Simulation summary

Task: estimate the ωB97M-V//ωB97X-D3(BJ) result for the gas-phase dissociation AlH2(OiPr)⁺ → AlH2 + OiPr⁺ (rearranged) (remark: not checked against measurements).
Answer: dissociation energy at 0 K 1.16 eV

Q: What does PBE0-D3(BJ)/SMD//B3LYP-D4 give for the Si(NH₂)₂F-NHSiH₃ + H2O reaction in aqueous solution (Si–N cleavage, silicon nitride cluster model) (associative mechanism, in pure water, 3 extra water molecules treated explicitly) (remark: this method missed its lab check; the vibrations don't confirm a saddle)?
A: The Gibbs energy of the fifth transition state relative to the separated reactants (Si-N breaks, 25 °C) is 21.3 kJ/mol.

Q: What does PBEsol on r2SCAN geometries give for Si diffusing by the vacancy mechanism in MoN [Pnma, #62] (substituting for Mo, with an Mo vacancy partner, cell setting b < c < a) (remark: not checked against measurements; the perfect host can distort, which makes this less sure; a structure wasn't relaxed in its final electronic state; may not be converged with the cell's size)?
A: The solute-vacancy binding energy (positive if they attract) is 1.00 eV.

Task: estimate the HSE06 on r2SCAN geometries result for a Zn atom (bonded to 4 O; 3.59 Å from the defect) at an O vacancy holding one H (charge +1; as H on metal; the missing O was bonded to 1 In, 1 Ga and 1 Zn; nearest metals In at 2.1 Å, Zn at 2.4 Å, Ga at 3.3 Å, In at 3.5 Å and Zn at 3.7 Å) in amorphous InGaZnO4 of low density (5.24 g/cm³) (remark: such values missed their lab check; a learned potential made the glass; includes a lasting rearrangement of the glass).
Answer: quadrupole coupling C_Q of ⁶⁷Zn -32.9 MHz

Q: What does transition-state theory on r2SCAN+rVV10 give for the reaction Ru(CO)3(tmm·H)* + H2 → RuH(CO)3* + tmm·H2 on methylated amorphous SiO2 (a model of SiOCH), with 2.8 Si-CH3 and 1.4 OH per nm², carrying the product of O-H* + Ru(tmm)(CO)3 → O-Ru(CO)3(tmm·H)* (A = 1.45 nm², P = 10 Pa) (remark: not checked against measurements; one patch of a glass that a learned potential made; the precursor's own reaction is doubtful; the slab may have a lower form)?
A: The log10 of the rate constant of desorption of the gaseous product in s⁻¹ (250 °C) is 4.4 and the log10 of the reaction probability per collision (250 °C) is -13.3.

Q: What does CCSD(T)//ωB97X-D3(BJ) give for the dipolar dissociation (DD) channel e⁻ + Hf(SiH₃)Cl₃ → [SiH₃]⁻ + [HfCl₃]⁺ + e⁻ (gas phase) (remark: not checked against measurements)?
A: The thermochemical threshold energy at 0 K is 9.07 eV.

Task: estimate the optB88-vdW//rev-vdW-DF2 result for the reaction NH3* + O* → NH2* + OH* on Si-terminated TaSi2(10-12) (remark: the same calculation in rev-vdW-DF2 missed its lab check; the surface itself rearranges; the barrier may be too low, as DFT didn't follow the whole path).
Answer: activation barrier from the separately adsorbed reactants 0.89 eV

Q: What does r2SCAN give for Ir substituting for W at the (112) coherent twin boundary in W [Im3̄m, #229] (remark: not checked against measurements)?
A: The segregation energy (on the site nearest the fault plane, negative if bound) is -0.691 eV and the segregation energy (on the lowest site near the fault, negative if bound) is -0.804 eV.

Task: estimate the r2SCAN result for Ru on the Si site at the Σ11 (113)[11̄0] symmetric tilt grain boundary in fluorite CoSi₂ (Si-site substitution at the site of greatest compression, GB area per solute 0.94 nm²) (remark: not checked against measurements).
Answer: segregation energy from a substitutional site in bulk CoSi2 (negative if bound) -0.24 eV

Task: estimate the r2SCAN+rVV10//rev-vdW-DF2 result for the surface reaction Al(CH₃CH(CH₂)CH₃)(Cp)(ads) → Al(Cp)(ads) + CH₃CH(CH₂)CH₃(ads) on NiAl(110) with Al/Ni termination (remark: this method puts whole depositions too far uphill).
Answer: reaction energy (each species adsorbed separately) -0.28 eV

Q: What does r2SCAN+rVV10 give for a C atom (bonded to 3 H and N; one of 6 alike) of intact adsorbed HfCp(NMe2)3 on adsorbate-free Ir (111) facet (surface coverage 0.98 nm⁻²)?
A: The shortest bond length C-H is 1.09 Å, the longest bond length C-H is 1.11 Å, the bond length C-N is 1.47 Å and the height above the adsorbate-free surface's top heavy atom is 2.8 Å.

Q: What does harmonic transition-state theory on RPBE//rev-vdW-DF2 give for the reaction Ru(dmbd)(CO)3* → Ru(dmbd)(CO)2* + CO* on Ru(0001) precovered with 3.8 NH per nm² (1.59 nm² cell, dmbd: 2,3-dimethylbutadiene) (remark: may be too fast, as any rise to the separated fragments isn't counted)?
A: The log10 of the forward rate constant in s⁻¹ (200 °C) is 11.3, the log10 of the forward rate constant in s⁻¹ (300 °C) is 11.6, the log10 of the forward rate constant in s⁻¹ (400 °C) is 11.9 and the log10 of the reaction probability per collision from the gas (300 °C, if the layer doesn't block it) is -8.2.